Calculated properties

When a C atom (in C5H5; bonded to H and 2 C, and to Al of the surface) of the adsorbed product of the step CoCp2 → Co(C5H5)* + C5H5* on uncovered (111) face of aluminum (areal coverage of 0.91 per square nanometer) is calculated with PBEsol ΔSCF on r²SCAN+rVV10 geometries (remark: not checked against measurements; the product may have lower forms), the shift in C 1s core ionisation energy (binding energy plus adsorbate-free surface work function) relative to carbon attached to 4 H in CH4 gas is -2.41 eV.
We ran HSE06 ΔSCF on r²SCAN+rVV10 geometries on a C atom (bonded to 2 C and F, and to Zr of the surface) of intact adsorbed hexafluorobutadiene on bare m-ZrO2(-111) surface (areal coverage of 0.75 per square nanometer) (remark: not checked against measurements; at best metastable, as a reacted form is lower) and found that its C 1s core-level shift (CLS) vs. C bonded to 2 C and F in gas-phase C4F6 is -3.08 eV.
We ran HSE06 ΔSCF on r²SCAN+rVV10 geometries on a C atom (in C3H11AlNO3; bonded to 3 H and N; one of 3 alike) of the adsorbed product of the step O-AlH2(NMe3)* + O3 → O-AlH(NMe3)(OOOH)* (earlier: AlH3(NMe3) binds at O-H and loses H as H2) on α-cristobalite SiO2(101) with 4.9 single silanols per nm² (coverage 0.61 per nm²) (remark: not checked against measurements; the product may have lower forms) and found that its core-level C 1s binding-energy shift (relative to C bonded to 3 H and N in gaseous AlH3(NMe3)) is 0.15 eV.
We ran r²SCAN ΔSCF on r²SCAN+rVV10 geometries on a C atom (in C2H6N; bonded to 3 H and N; one of 2 alike) of the adsorbed product of the step Ti(NMe2)4 → Ti(NMe2)3* + NMe2* on pristine GaAs (110) facet (areal coverage of 0.74 per square nanometer) (remark: not checked against measurements; the product may have lower forms) and found that its ΔBE(C 1s) referenced to C with 3 H neighbors and one N neighbor in gaseous Ti(NMe2)4, 8-atom average is -0.80 eV, its initial-state part of the C 1s shift (relative to C bonded to 3 H and N in gaseous Ti(NMe2)4, a mean over 8 such atoms) is 0.62 eV and its final-state (screening) part of the C 1s shift (relative to C bonded to 3 H and N in gaseous Ti(NMe2)4, a mean over 8 such atoms) is -1.42 eV.